First-principles data

Calculations on the (11-20) facet of BaTa2O6 (P-31m, trigonal) (d_slab = 10.7 Å) with DFT-PBEsol yield a conduction band minimum below the vacuum level of 3.14 eV.

With DFT-r2SCAN, we obtain for the (100) facet of ordered RbCl0.8I0.2 (C2/m, monoclinic) (d_slab = 13.7 Å) a conduction band minimum below the vacuum level of 0.69 eV.

Calculations on a sheet of Y2CBr2 (R-3m) (1 layer) with TASK yield a conduction band minimum below the vacuum level of 4.20 eV.

Calculations on the (010) surface of In2SnMoO8 (Cmmm) (10.4 Å film) with SCAN+rVV10 yield a conduction band minimum below the vacuum level of 5.92 eV.

Calculations on a two-dimensional crystal of Hf2ZrS2Se4 with rVV10 yield a conduction band minimum below the vacuum level of 5.13 eV.

Calculations on a (010)-cut slab of Cs2Se (~10 Å thick) with MS-B86bl yield a conduction band minimum below the vacuum level of 0.74 eV.

Calculations on the (001) surface of MgZnS2 (Pnma) (20.6 Å film) with SG4 yield a conduction band minimum below the vacuum level of 3.39 eV.

With DFT-r2SCAN, we obtain for the (001) facet of monoclinic AlNbO4 (C2/m, monoclinic) (d_slab = 12.3 Å) a conduction band minimum below the vacuum level of 3.44 eV.

With DFT-HSE06, we obtain for the (010) facet of SrGaBi (Pnma, orthorhombic) (d_slab = 9.7 Å) a conduction band minimum below the vacuum level of 3.55 eV.

Calculations on the (11-20) facet of YAgS2 (P3m1, trigonal) (d_slab = 6.0 Å) with DFT-HSE06 yield a conduction band minimum below the vacuum level of 2.56 eV.

With DFT-HSE06, we obtain for the (100) facet of BeHgZn3Te5 (Imm2, orthorhombic) (d_slab = 8.5 Å) a conduction band minimum below the vacuum level of 3.41 eV.

With DFT-HSE06, we obtain for the (001) facet of ordered PbS0.5Te0.5 (C2/m, monoclinic) (d_slab = 21.5 Å) a conduction band minimum below the vacuum level of 3.39 eV.

Calculations on the (010) surface of Cs2BaCd2Te4 (C2/m) (9.4 Å film) with DFT-HSE06 yield a conduction band minimum below the vacuum level of 2.46 eV.

Calculations on the (110) facet of CsInBr3 (Fm-3m, cubic) (d_slab = 12.1 Å) with DFT-PBEsol yield a conduction band minimum below the vacuum level of 4.71 eV.

With DFT-PBEsol, we obtain for the (100) facet of ordered CdSe0.5Te0.5 (Pmn21, orthorhombic) (d_slab = 6.7 Å) a conduction band minimum below the vacuum level of 3.95 eV.

With DFT (LDA), we obtain for the (100) surface of Pb3SeTe2 (Pmmn) (4.5 Å film) a conduction band minimum below the vacuum level of 3.63 eV.